{"compound": "Cd2PbHgSTe3", "space_group": "Pm", "method": "DFT-PBEsol", "remark": "doubtful: the cell and its end members may not have kept one structure", "energy of mixing from Cd3HgSTe3 and Pb3HgSTe3 in the Pm structure [meV/atom]": 23.69}